{"formula": "NaTl2BiI6", "sg": "R3", "xc": "PET-OMat-S (machine-learned potential)", "G_Hill [GPa]": 3.13, "VRH Young's modulus [GPa]": 8.59, "C11 [GPa]": 16.90, "C12 [GPa]": 11.58, "C13 [GPa]": 8.74, "C33 [GPa]": 12.67}
{"formula": "Ba6Ga5N", "sg": "R-3c", "xc": "LDA", "electronic density of states near the Fermi level (within about 0.4 eV) [states/eV per atom]": 0.498}
{"formula": "Mn4ZnGaC2", "sg": "P-6m2", "case": "(11-20) surface, 5.7 Å film", "xc": "BEEF-vdW", "work function Φ [eV]": 4.39}
{"formula": "NbSi", "sg": "P2₁3", "xc": "r2SCAN", "a-axis lattice constant [angstrom]": 5.044}
{"formula": "NaPSe₃(100)", "sg": "P1̄", "case": "d_slab = 11.8 Å", "xc": "SG4", "VBM depth below vacuum [eV]": 5.41}
{"formula": "AsSeCl", "sg": "P63mc", "xc": "rVV10", "bulk modulus B0 [GPa]": 33}
{"formula": "Ge₄S₂SeTe(010)", "sg": "P2₁/m", "case": "d_slab = 7.8 Å", "xc": "PBEsol", "calculated direct band gap [eV]": 0.674}
{"formula": "scheelite-type SrMoO4", "sg": "I41/a", "case": "Sb substituting for Mo, 1 in 4", "xc": "PBEsol", "remark": "doubtful: it relaxed to a cell whose proportions differ from the given one's by over 8%", "net spin magnetization integrated over the cell [Bohr magnetons]": 1, "maximum site-projected spin moment [Bohr magnetons]": 0.131}
{"formula": "NbPtSi(001)", "sg": "Pnma", "case": "d_slab = 3.7 Å", "xc": "HSE06", "work function Φ [eV]": 4.26}
{"formula": "rutile-type iridium(IV) oxide(100)", "case": "d_slab = 4.5 Å", "xc": "LDA", "electronic density of states near the Fermi level (within about 0.2 eV) [states/eV per atom]": 0.922}
{"formula": "Y3Pd2Zn", "sg": "P-3m1", "case": "(10-10) surface, 12.8 Å film", "xc": "HSE06", "work function Φ [eV]": 3.24}
{"formula": "Mg2B", "sg": "C2/m", "xc": "rMS-RPBEl", "calculated band gap [eV]": 0.00}
{"formula": "GdRu₄Sn₆(001)", "sg": "I4̄2m", "case": "d_slab = 9.8 Å", "xc": "HSE06", "work function Φ [eV]": 4.76}
{"formula": "AgAl₂CuTe₄", "sg": "I4̄", "xc": "r2SCAN+D3(BJ)", "atomic volume [Å3/atom]": 28.4}
{"formula": "Sc3Cu2AgSe6", "sg": "P-31m", "xc": "LDA", "atomic volume [Å3/atom]": 19.0}
{"formula": "N₄TiW₃(100)", "sg": "Imm2", "case": "d_slab = 5.7 Å", "xc": "HSE06", "remark": "doubtful: it includes the strain energy of another functional's geometry", "γ_surf [J m-2]": 2.64}
{"formula": "Ni₂Rh₇", "sg": "P3̄1m", "case": "Co_Ni, substitution level 1/6", "xc": "r2SCAN+rVV10", "substitution energy E_sub [eV]": -0.05}
{"formula": "Ag₂NiO₂Se₂Sr₂", "sg": "I4/mmm", "xc": "CHGNet 0.3.0 (machine-learned potential)", "bulk modulus B0 [GPa]": 58}
{"formula": "Au₂SbTe", "sg": "R3̄m", "xc": "r2SCAN", "a-axis lattice constant [angstrom]": 4.071, "unit-cell edge length c [angstrom]": 19.72, "theoretical density [g/cc]": 11.32, "average distance from each atom to its closest neighbor [angstrom]": 2.855, "closest atom–atom distance [angstrom]": 2.842}
{"formula": "Ga₂MgTe₄", "sg": "R3̄m", "case": "Mg_Te (q = 0) (4-fold site), 28-atom cell, μi = μi(pure element)", "xc": "LDA", "remark": "doubtful: it includes the strain energy of another functional's geometry", "energy of formation [eV]": 1.69}
{"formula": "HfRh2Al5", "sg": "I4/mmm", "case": "neutral Hf-on-Al antisite (13-fold site), 40-atom cell, from the pure elements", "xc": "r2SCAN", "energy of formation [eV]": 0.74}
{"formula": "GdFe2", "sg": "Fd-3m", "case": "Al substituting for Fe, 1 in 16", "xc": "PBEsol", "remark": "doubtful", "net spin magnetization integrated over the cell [Bohr magnetons]": 79.14}
{"formula": "cubic rubidium hexafluorotitanate(IV)", "sg": "Fm3̄m", "case": "Oᵢ (q = 0), 36-atom cell, μi = μi(pure element)", "xc": "PBEsol", "energy of formation [eV]": 2.35}
{"formula": "MgIrO4", "sg": "P21/c", "case": "(001) surface, 10.0 Å film", "xc": "MACE-MPA-0 (machine-learned potential)", "γ_surf [J m-2]": 0.98}